Relaxed structures from a DFT study of a free-standing (110) film of 8 cation layers cut from cubic (fluorite, Fm-3m) CeO2; with 2 NH3 taken up on each face per 42 Å² cell

They can include metastable forms, forms that only their symmetry keeps from distorting, and reference structures, such as a clean host or a free molecule. Many lattices were held, and may come from another functional. Learned potentials proposed many of the starting structures, and made any amorphous part.

A film (16 Ce, 12 H, 4 N and 32 O atoms), relaxed in r2SCAN+rVV10:
64
Lattice="5.4268 0 0 0 7.6747 0 0 0 33.4" pbc="T T F"
H 3.56 0.018 7.015
H 1.819 3.847 7
N 3.657 0.019 8.023
N 1.729 3.854 8.008
H 3.198 0.847 8.406
H 2.199 3.034 8.394
H 2.19 4.684 8.384
H 3.189 6.872 8.408
O 1.303 1.811 9.997
O 4.107 2.065 9.994
O 4.108 5.649 10
O 1.303 5.902 9.99
Ce 0.018 0.018 10.107
Ce 5.391 3.855 10.108
O 4.067 0.021 11.842
Ce 2.705 1.937 11.832
O 1.342 3.857 11.841
Ce 2.705 5.774 11.831
O 1.35 0.015 11.96
O 4.059 3.853 11.962
Ce 5.421 0.017 13.849
O 4.064 1.906 13.819
O 1.348 1.965 13.811
Ce 5.417 3.855 13.849
O 1.347 5.744 13.819
O 4.062 5.803 13.811
O 1.35 0.023 15.727
Ce 2.706 1.935 15.72
O 4.061 3.861 15.727
Ce 2.705 5.773 15.72
O 4.064 0.01 15.756
O 1.348 3.847 15.756
O 4.061 1.942 17.64
O 1.351 5.779 17.64
Ce 5.418 0.016 17.676
O 1.348 1.928 17.669
Ce 5.42 3.853 17.676
O 4.064 5.765 17.669
Ce 2.704 1.935 19.547
Ce 2.708 5.772 19.546
O 4.062 0.046 19.577
O 4.063 3.824 19.585
O 1.351 3.882 19.577
O 1.35 7.661 19.585
O 1.348 1.937 21.436
O 4.066 5.774 21.434
Ce 5.42 0.016 21.564
O 4.058 1.932 21.554
Ce 5.42 3.853 21.564
O 1.356 5.77 21.554
Ce 2.68 1.934 23.288
Ce 2.734 5.772 23.287
O 1.395 0.141 23.4
O 1.393 3.726 23.404
O 4.016 3.979 23.397
O 4.018 7.564 23.401
H 4.926 1.109 24.993
H 4.93 2.759 24.992
H 0.513 4.945 25.008
H 0.506 6.594 25.017
N 4.464 1.935 25.375
N 0.976 5.77 25.392
H 4.557 1.936 26.383
H 0.892 5.763 26.4

A film (16 Ce, 12 H, 4 N and 32 O atoms), relaxed in r2SCAN+rVV10:
64
Lattice="5.4268 0 0 0 7.6747 0 0 0 33.3" pbc="T T F"
H 3.58 0.004 7.002
H 1.859 3.843 7.003
N 3.676 0.004 8.01
N 1.761 3.843 8.011
H 3.213 0.829 8.393
H 2.225 3.018 8.395
H 2.224 4.668 8.395
H 3.213 6.854 8.394
O 1.315 1.798 9.99
O 4.12 2.05 9.989
O 4.12 5.635 9.99
O 1.315 5.887 9.989
Ce 0.03 0.004 10.101
Ce 5.406 3.841 10.101
O 4.08 0.005 11.835
Ce 2.718 1.923 11.826
O 1.356 3.842 11.835
Ce 2.718 5.761 11.825
O 1.363 0.004 11.954
O 4.073 3.842 11.954
Ce 0.007 0.005 13.842
O 4.076 1.895 13.808
O 1.361 1.952 13.808
Ce 0.003 3.842 13.842
O 1.361 5.732 13.808
O 4.076 5.789 13.808
O 1.363 0.004 15.721
O 4.077 0.004 15.747
Ce 2.719 1.923 15.713
O 1.361 3.842 15.746
O 4.074 3.842 15.722
Ce 2.719 5.761 15.714
O 1.363 1.917 17.646
O 4.076 1.929 17.648
O 1.363 5.766 17.646
O 4.076 5.755 17.649
Ce 0.006 0.004 17.667
Ce 0.007 3.842 17.667
Ce 2.72 1.923 19.54
Ce 2.72 5.76 19.54
O 1.366 0.004 19.568
O 4.077 0.005 19.575
O 1.367 3.841 19.563
O 4.078 3.841 19.58
O 1.367 1.923 21.468
O 4.073 1.922 21.509
O 1.368 5.758 21.468
O 4.074 5.762 21.506
Ce 0.02 0.004 21.552
Ce 0.02 3.842 21.552
O 1.486 0.003 23.264
Ce 2.725 1.919 23.278
O 1.484 3.84 23.267
Ce 2.73 5.756 23.279
O 4.078 0.005 23.491
O 4.076 3.845 23.489
H 0.285 1.106 24.897
H 0.291 2.738 24.897
H 0.306 4.943 24.912
H 0.305 6.576 24.907
N 0.766 1.92 25.282
N 0.785 5.761 25.292
H 0.644 1.92 26.288
H 0.669 5.764 26.298

A film (16 Ce, 12 H, 4 N and 32 O atoms), relaxed in r2SCAN+rVV10:
64
Lattice="5.4268 0 0 0 7.6747 0 0 0 33.3" pbc="T T F"
H 2.047 3.822 7.004
H 2.04 7.663 7.002
N 1.923 3.822 8.01
N 1.919 7.662 8.008
H 2.398 0.803 8.393
H 2.404 3.007 8.395
H 2.399 4.64 8.395
H 2.397 6.845 8.391
O 4.035 1.904 9.8
O 4.036 5.743 9.803
O 1.2 1.905 10.027
Ce 5.387 3.822 10.012
O 1.201 5.741 10.024
Ce 5.387 7.659 10.012
Ce 2.666 1.904 11.739
Ce 2.666 5.741 11.739
O 1.319 3.824 11.824
O 4.04 3.821 11.782
O 1.319 7.658 11.823
O 4.04 7.661 11.783
O 1.315 1.903 13.723
O 4.032 1.903 13.717
O 1.314 5.741 13.729
O 4.031 5.74 13.711
Ce 5.389 3.822 13.751
Ce 5.389 7.659 13.751
Ce 2.672 1.903 15.624
O 1.315 3.815 15.645
O 4.029 3.828 15.642
Ce 2.67 5.74 15.624
O 1.315 7.665 15.646
O 4.029 7.652 15.642
O 4.023 1.902 17.544
O 1.312 5.74 17.545
O 1.309 1.903 17.571
Ce 5.381 3.821 17.578
O 4.025 5.74 17.571
Ce 5.381 7.658 17.578
Ce 2.661 1.902 19.45
Ce 2.665 5.739 19.449
O 4.02 0.013 19.484
O 1.308 3.849 19.484
O 4.019 3.791 19.483
O 1.308 7.629 19.484
O 1.302 1.902 21.338
O 4.019 5.739 21.337
O 4.011 1.902 21.457
Ce 5.372 3.82 21.466
O 1.309 5.74 21.456
Ce 5.373 7.658 21.466
Ce 2.632 1.902 23.191
Ce 2.683 5.739 23.19
O 1.343 0.11 23.304
O 1.344 3.694 23.304
O 3.966 3.947 23.301
O 3.965 7.532 23.301
H 4.886 1.077 24.888
H 4.887 2.726 24.89
H 0.453 4.915 24.909
H 0.453 6.564 24.909
N 4.424 1.901 25.274
N 0.918 5.739 25.29
H 4.526 1.9 26.281
H 0.827 5.74 26.298

A film (16 Ce, 12 H, 4 N and 32 O atoms), relaxed in r2SCAN+rVV10:
64
Lattice="5.4268 0 0 0 7.6747 0 0 0 33.3" pbc="T T F"
H 3.402 0.021 6.997
H 3.368 3.826 7.014
N 3.52 0.008 8.003
N 3.492 3.833 8.02
H 3.041 0.819 8.396
H 3.008 3.023 8.412
H 3.022 4.656 8.4
H 3.04 6.862 8.375
O 1.383 1.913 9.804
O 1.381 5.758 9.809
Ce 0.034 0 10.018
O 4.217 1.919 10.034
Ce 0.029 3.837 10.018
O 4.215 5.754 10.026
Ce 2.751 1.917 11.746
Ce 2.75 5.756 11.743
O 1.379 0.001 11.791
O 1.377 3.834 11.786
O 4.097 3.84 11.829
O 4.099 7.671 11.828
O 1.382 1.919 13.723
O 4.098 1.918 13.727
O 1.382 5.754 13.715
O 4.099 5.756 13.735
Ce 0.025 3.837 13.757
Ce 0.025 7.674 13.757
Ce 2.738 1.918 15.63
O 1.382 3.844 15.649
Ce 2.74 5.756 15.63
O 1.381 7.667 15.648
O 4.095 0.007 15.651
O 4.096 3.83 15.651
O 1.383 1.919 17.549
O 4.094 5.756 17.549
Ce 0.026 0 17.584
O 4.097 1.918 17.579
Ce 0.026 3.837 17.584
O 1.381 5.756 17.578
O 1.384 0.03 19.489
Ce 2.742 1.919 19.456
O 1.384 3.808 19.491
O 4.095 3.868 19.489
Ce 2.738 5.756 19.456
O 4.096 7.645 19.491
O 4.099 1.921 21.342
O 1.382 5.759 21.344
Ce 0.026 0 21.472
O 1.389 1.917 21.464
Ce 0.026 3.838 21.472
O 4.091 5.754 21.464
Ce 2.766 1.92 23.197
Ce 2.714 5.757 23.198
O 4.045 0.126 23.301
O 4.053 3.709 23.311
O 1.43 3.964 23.306
O 1.422 7.546 23.316
H 0.545 1.088 24.931
H 0.525 2.737 24.899
H 4.972 4.928 24.898
H 4.987 6.576 24.872
N 1 1.925 25.296
N 4.518 5.762 25.272
H 0.909 1.945 26.303
H 4.623 5.778 26.278
